Simulation summary

According to HSE06, the Kᵢ defect in 3C-SiC has a d_NN(K–C) at q = +1 of 2.01 Å and a d_NN(K–C) at q = 0 of 2.01 Å.